{"formula": "Lu2Zr2O7", "sg": "C2/m", "xc": "DFT-r2SCAN", "volume per atom [Å^3/atom]": 15.8}
{"formula": "trigonal CsCu7", "sg": "P-3m1", "case": "(0001) facet", "xc": "r2SCAN+rVV10", "E_vac − EF [eV]": 2.04}
{"formula": "rhombohedral calcium triflate", "sg": "R-3", "xc": "r2SCAN+rVV10", "elastic shear modulus [GPa]": 6, "elastic modulus (E) [GPa]": 15}
{"formula": "triclinic Sc2Fe", "sg": "P-1", "xc": "DFT-r2SCAN", "remark": "the magnetic order is undecided", "max. atomic moment [μB]": 2.31, "saturation magnetization [T]": 0.00, "magnitude of the spin polarization at the Fermi level [%]": 0.00, "energy of the lowest non-ferromagnetic order relative to the ferromagnetic state [meV per magnetic atom]": -4}
{"formula": "cubic Sc2Sn3Br12", "sg": "Ia-3d", "xc": "DFT-HSE06", "calculated electronic band gap [eV]": 3.51}
{"formula": "anti-NiAs-type rhodium monoboride", "xc": "DFT-r2SCAN", "ΔHf [eV/atom]": -0.43}
{"formula": "orthorhombic indium(I) tetrafluoroborate", "sg": "Pnma", "case": "(1 0 0) facet", "xc": "r2SCAN+rVV10", "remark": "perhaps lowered by a distortion", "γ_surf [J/m²]": 0.20}
{"formula": "orthorhombic RbNaTiGeO5", "sg": "Aem2", "xc": "DFT-HSE06", "calculated electronic band gap [eV]": 4.82}
{"formula": "BaLa2Co2ThO8", "sg": "P4/mmm", "case": "(001) surface", "xc": "DFT-r2SCAN", "γ_surf [J/m²]": 0.91}
{"formula": "tetragonal SnGe2Si", "sg": "I-42d", "xc": "an optimally tuned hybrid with spin-orbit coupling", "calculated electronic band gap [eV]": 0.79}
{"formula": "cubic magnesium orthotellurate", "sg": "Ia-3", "xc": "DFT-HSE06", "volume per atom [Å^3/atom]": 10.8}
{"formula": "tetragonal ScTiNb2C3N", "sg": "P4/nmm", "xc": "DFT-r2SCAN", "magnetic moment [μB per atom]": 0.00}